First-principles data

TaW₄ intermetallic (I4/mmm, no. 139) by mBEEF → cell volume per atom 16 Å3/atom